Calculated properties

monoclinic ScIn₄AlN₆ (Cm, #8) by PET-MAD-S 1.6 (machine-learned potential) → G_Hill 61.33 GPa, VRH Young's modulus 161.2 GPa
orthorhombic In₂GaSb₃ (Imm2, #44) by SevenNet-0 (machine-learned potential) → G_Hill 13.09 GPa, VRH Young's modulus 35.15 GPa, ν (Hill average) 0.343, Vickers hardness predicted by an empirical model 1.976 GPa, longitudinal sound velocity vl (polycrystalline) 3.197 km s⁻¹, speed of sound (shear waves, polycrystal) 1.563 km s⁻¹
cubic NiPd₃ (Pm3̄m, #221) by EAM (force field) → G_Hill 53.17 GPa, VRH Young's modulus 145.4 GPa, elastic stiffness c11 223.1 GPa, elastic stiffness c12 162.9 GPa, elastic stiffness c44 77.83 GPa, ν (Hill average) 0.368
tetragonal SnPb₃ (P4̄m2, #115) by PET-MAD-S 1.6 (machine-learned potential) → G_Hill 12.49 GPa, VRH Young's modulus 33.39 GPa, elastic stiffness c11 54.93 GPa, elastic stiffness c12 19.76 GPa, elastic stiffness c13 28.61 GPa, elastic stiffness c33 43.50 GPa
GeS (R3m) by DFT-LDA → G_Hill 42.17 GPa, VRH Young's modulus 102.2 GPa, elastic stiffness c11 138.4 GPa, elastic stiffness c12 30.59 GPa, elastic stiffness c13 37.77 GPa
rhombohedral magnesium tin nitride (R3m, #160) by DFT-LDA → G_Hill 63.89 GPa, VRH Young's modulus 163.9 GPa, elastic stiffness c11 244.3 GPa, elastic stiffness c12 85.68 GPa, elastic stiffness c13 56.13 GPa, elastic stiffness c33 249.6 GPa
trigonal Fe₂Co₅Pt₃ (P3m1, #156) by EAM (force field) → G_Hill 55.24 GPa, VRH Young's modulus 151.1 GPa, elastic stiffness c11 255.9 GPa, elastic stiffness c12 170.7 GPa, elastic stiffness c13 139.0 GPa, elastic stiffness c33 302.0 GPa
tetragonal ordered Sn₀.₂₅Si₀.₇₅ (P4̄m2, #115) by GFN1-xTB (tight binding) → G_Hill 32.66 GPa, VRH Young's modulus 86.29 GPa, elastic stiffness c11 128.2 GPa, elastic stiffness c12 44.89 GPa, elastic stiffness c13 65.03 GPa, elastic stiffness c33 116.8 GPa
orthorhombic TaW₂CN₂ (Amm2, #38) by PET-OMat-S (machine-learned potential) → G_Hill 198.5 GPa, VRH Young's modulus 501.8 GPa, ν (Hill average) 0.264, longitudinal sound velocity vl (polycrystalline) 6.368 km s⁻¹, speed of sound (shear waves, polycrystal) 3.605 km s⁻¹, θD from elastic constants 542.2 K
tetragonal DyCo₂SnGe (I4mm, #107) by PET-OMat-S (machine-learned potential) → G_Hill 52.63 GPa, VRH Young's modulus 135.8 GPa, elastic stiffness c11 163.3 GPa, elastic stiffness c12 76.13 GPa, elastic stiffness c13 82.79 GPa, elastic stiffness c33 160.3 GPa
monoclinic ZrNb₅C₆ (C2/m, #12) by MACE-MPA-0 (machine-learned potential) → G_Hill 178.3 GPa, VRH Young's modulus 451.1 GPa, ν (Hill average) 0.265, longitudinal sound velocity vl (polycrystalline) 8.655 km s⁻¹, speed of sound (shear waves, polycrystal) 4.894 km s⁻¹, θD from elastic constants 714.4 K
orthorhombic SnSi₃C₂Ge₂ (Pmm2, #25) by PET-OMAD-S (machine-learned potential) (remark: doubtful: it relaxed to a cell whose proportions differ from the given one's by over 8%) → G_Hill 38.34 GPa, VRH Young's modulus 102.8 GPa
orthorhombic Ga₆P₂AsSb₃ (Pmm2, #25), in the unit cell of In₆P₂AsSb₃ by GGA-PBEsol → G_Hill 25.44 GPa, VRH Young's modulus 52.68 GPa, ν (Hill average) 0.035, longitudinal sound velocity vl (polycrystalline) 3.542 km s⁻¹, speed of sound (shear waves, polycrystal) 2.459 km s⁻¹, θD from elastic constants 255.4 K
tetragonal Ga₃P₂Sb (I4̄m2, #119), in the unit cell of Ga₃As₂Sb by PET-OMAD-S (machine-learned potential) → G_Hill 33.87 GPa, VRH Young's modulus 80.92 GPa, elastic stiffness c11 93.88 GPa, elastic stiffness c12 11.15 GPa, elastic stiffness c13 28.01 GPa, elastic stiffness c33 75.44 GPa
tetragonal YGaN₂ (P4/mmm, #123) by PET-MAD-S 1.6 (machine-learned potential) → G_Hill 119.4 GPa, VRH Young's modulus 292.9 GPa, elastic stiffness c11 348.8 GPa, elastic stiffness c12 89.37 GPa, elastic stiffness c13 96.36 GPa, elastic stiffness c33 346.4 GPa
HfZrGe2O8 (Cmm2) by MACE-MPA-0+D3(BJ) (machine-learned potential) → G_Hill 96.14 GPa, VRH Young's modulus 247.3 GPa